the reactant complex of the gas-phase oxidative addition CoCl2 + N2H4 → Co(NH2)2Cl2, quartet; PBE0-D3(BJ)//ωB97X-D3(BJ) (remark: not checked against measurements); enthalpy at 298 K with respect to the infinitely separated reactants -125.0 kJ/mol
pre-reaction complex of the gas-phase insertion MoBr4 + SiH2 → Mo(SiH2Br)Br3, spin triplet; PBE0-D3(BJ)//ωB97X-D3(BJ) (remark: not checked against measurements); enthalpy at 298 K with respect to the infinitely separated reactants -119.8 kJ/mol
the reactant complex of the gas-phase abstraction Pt(CH3)2(cod) + F → Pt(CH2)(CH3)(cod) + HF, doublet; cod: 1,5-cyclooctadiene; PW6B95-D3(BJ)//ωB97X-D3(BJ) (remark: not checked against measurements); enthalpy at 298 K with respect to the infinitely separated reactants -193.1 kJ/mol
intermediate of the gas-phase ligand exchange Rh(EtCp)(CO)2 + AlH3 → RhH(CO)2 + AlH2(EtCp), singlet state, old and new bonds both present; r²SCAN-D4//ωB97X-D3(BJ) (remark: not checked against measurements); enthalpy at 298 K with respect to the infinitely separated reactants -62.2 kJ/mol